We ran r²SCAN+D3(BJ) on ordered Al0.25Ga0.75Te0.25Se0.25S0.5 (#8) and found that its crystal density is 4.298 g cm⁻³, its mean nearest-neighbour (NN) spacing is 2.405 angstrom, its unit-cell edge length a is 16.25 angstrom, its unit-cell parameter b is 3.754 angstrom, its lattice parameter c is 6.472 angstrom and its β (conventional cell) is 97.22 degrees.

When a thin (0001)-oriented layer of Zr$_{2}$CuZn$_{6}$ (about 11 Å thick (on the ordered crystal's own axes)) is calculated with N12, the N(E) within ~0.2 eV of E$_{F}$ is 0.896 states/eV per atom.

When a V$_{In}^{0}$ center in InGa$_{3}$AsSb$_{3}$ (No. 8) (32-atom cell) is calculated with HISS, the N(E) within ~0.4 eV of E$_{F}$ is 0.306 states/eV per atom.

When the (101) facet of rutile MoO$_{2}$ (7.8 Å film) is calculated with GGA-PBEsol (remark: doubtful), the E$_{vac}$ − E$_{F}$ is 4.0 eV. Experiment gives MoO2 (P21/c) a work function of 5.9 eV (photoemission spectroscopy).

When a B$_{i}^{0}$ center in MoIr$_{6}$Rh (No. 187) (24-atom cell) is calculated with r²SCAN+D3(BJ)-ATM, the N(E) within ~0.4 eV of E$_{F}$ is 0.929 states/eV per atom.

When a (010) film of Pt5In (about 8 Å thick ({110} on the underlying cubic axes), with Rh for the outermost Pt) is calculated with HSE06 hybrid DFT, the N(E) within ~0.2 eV of E$_{F}$ is 0.400 states/eV per atom, the spin polarization ratio near the Fermi energy is -15.82 % and the maximum site-projected spin moment is 1.216 μB.

We ran DFT-LDA on a thin (001)-oriented layer of Rh$_{3}$Ni$_{4}$ (about 12 Å thick ({100} on the underlying cubic axes), with Co for the outermost Rh) and found that its E$_{vac}$ − E$_{F}$ is 5.0 eV.

We ran MACE-MPA-0 (machine-learned potential) on Ti$_{3}$CoNi$_{3}$Zn (No. 8) and found that its atomic volume is 13 Å3/atom.

We ran GGA-PBEsol on the (10-10) facet of IrRh$_{2}$CoAl$_{4}$ (No. 166) (6.0 Å film) and found that its E$_{vac}$ − E$_{F}$ is 4.6 eV.

When a sheet of In7GaSe8 (Cm) (2 layers) is calculated with DFT-LDA, the direction-averaged hole mass m$_{h}$ (harmonic mean) is 2.216 m₀.

When an As$_{Bi}$ center in Au$_{3}$Sn$_{2}$Bi$_{2}$ (No. 12) (25% As) is calculated with HSE06 hybrid DFT, the N(E) within ~0.4 eV of E$_{F}$ is 0.358 states/eV per atom.

When a neutral Cu vacancy (site 1 of 3) in Mg4IrCu3 (P4/mmm) (32-atom cell) is calculated with r2SCAN meta-GGA, the average outward breathing displacement of the defect's nearest neighbours is -0.044 angstrom and the maximum displacement of a host atom from its unrelaxed position is 0.084 angstrom.

We ran BEEF-vdW on a thin (101)-oriented layer of GdCo$_{2}$B$_{2}$ (about 10 Å thick) and found that its total magnetic moment per atom is 1.4 μB per atom.

We ran HSE06 hybrid DFT on a thin (010)-oriented layer of OsTe$_{2}$ (about 13 Å thick, with S for the outermost Te) (remark: doubtful: this k-mesh is coarse for a metal) and found that its E$_{vac}$ − E$_{F}$ is 4.8 eV.

We ran GGA-PBEsol on a neutral Pt vacancy in YPtAu2 (I-4m2) (36-atom cell, from the pure elements) and found that its formation energy is 1.5 eV.

When a v$_{Nb}^{0}$ center in NbVFe$_{2}$ (No. 123) (32-atom cell, from the pure elements) is calculated with r²SCAN+rVV10 (remark: doubtful: it includes the strain energy of another functional's geometry), the formation energy is 3.2 eV.